1. Pt3B (P6_3/mcm): r2SCAN meta-GGA shear modulus μ 34 GPa, Young's modulus of elasticity 96 GPa